{"compound": "C10H8Cl2CoN2", "space_group": "P-1", "method": "HSE06", "calculated smallest direct band-gap energy Eg,dir [eV]": 3.25}
{"compound": "AsCdRb", "space_group": "P63/mmc", "method": "r²SCAN+rVV10", "calculated smallest direct band-gap energy Eg,dir [eV]": 0.18}